Simulation summary

At the DFT-PBEsol level, SnTi2PbO6 in P4/mmm, #123 (under 6 GPa) shows a theoretical minimum direct band gap of 1.180 eV. According to DFT (LDA), AlB5P6 in Amm2, #38 (under 6 GPa) has a density of states within about 0.4 eV of the Fermi energy of 0.128 states/eV per atom.